First-principles data

compound & space group & theory & cell volume per atom [Å³/atom] \\
\hline
GeNiSc & #62 & r2SCAN+rVV10 & 15.3 \\
CaGeZn & #187 & DFT-r2SCAN & 21.8 \\
CuBTe2 & I-42d & r2SCAN+rVV10 & 21.4 \\
CaIrCuH6 & R3m & DFT-r2SCAN & 9.9 \\